{"compound": "anatase-type SnO2", "space_group": "#141", "system": "-3% biaxial strain in the (100) plane", "method": "DFT-r2SCAN", "m_e* [m0]": 0.27, "experiment": "unstrained SnO2 (P42/mnm): electron mass = 0.3 m_e (density-of-states)"}